Sc₂InGaO₆ (Cm) by GGA-PBEsol => mean distance from the In site to its 4 nearest neighbours 2.016 Å
In4PAs3 (Cm) by r²SCAN => mean distance from the In site to its 4 nearest neighbours 2.623 Å
In3Al5N8 (Cm) by GGA-PBEsol => mean distance from the In site to its 4 nearest neighbours 2.120 Å